{"compound": "Sc2Mn3Ir", "space_group": "C2/m", "method": "DFT (r2SCAN)", "log moment slope with log volume": 1.27, "hydrostatic bulk modulus [GPa]": 99.7}
{"compound": "La5Au2Sn", "space_group": "I4/mcm", "method": "DFT (r2SCAN)", "plasma frequency [eV]": 2.12, "rms Fermi velocity [×10⁵ m/s]": 2.55, "resistivity times mean free path [×10⁻¹⁶ Ω m²]": 30.6, "lowest plasma frequency [eV]": 1.87, "highest plasma frequency [eV]": 2.23, "resistivity times mean free path along best axis [×10⁻¹⁶ Ω m²]": 28.4}